| crystal | case | functional | remark | vacuum-level shift upon adsorption (vs. the adsorbate-free surface) [eV] |
|---|---|---|---|---|
| surface-hydroxylated (0001) α-Al2O3 (areal density of bridging OH = 15.3 nm⁻²) | intact adsorbed GaCl, coverage 0.73 per nm² | r2SCAN on r2SCAN+rVV10 geometries | partly dissociated, with a bond stretched by over 18% | 1.15 |
| hydroxylated monoclinic HfO2(-111), with 2.3 terminal OH and 2.3 bridging OH per nm² | intact adsorbed tricarbonyl(1,3-cyclohexadiene)ruthenium, coverage 0.76 per nm² | r2SCAN on r2SCAN+rVV10 geometries | - | -0.66 |
| (101) surface of α-cristobalite SiO2 bearing 2.4 trimethylsiloxy and 2.4 OH groups per square nanometer | reacted XeF2 (split into Xe (with no bond to the surface), F (on Si) and CH3F (with CH3 from the slab, with no bond to the surface)), coverage 0.61 per nm² | r2SCAN on r2SCAN+rVV10 geometries | one of several forms of this termination; other products may be lower | 0.03 |
| bare Si(100) in the p(2×2) buckled-dimer reconstruction | reacted trisilylamine (split into H8NSi3 (on Si) and H (on Si)), coverage 0.85 per nm² | r2SCAN on r2SCAN+rVV10 geometries | other products may be lower | -0.68 |
| β-Si3N4(0001) (6.0 NH2/nm², 6.0 NH/nm²) | reacted HCl (split into Cl (with no bond to the surface) and H (on N)), coverage 0.67 per nm² | r2SCAN on r2SCAN+rVV10 geometries | other products may be lower | 0.83 |